Calculated properties

Within GGA-PBEsol, Hf5Zn (space group P-62m, #189) is found to have a formation energy of 0.0 eV per atom.

Within GGA-PBEsol, ZrOsSn (space group P-62m) is found to have a formation energy of -0.3 eV per atom.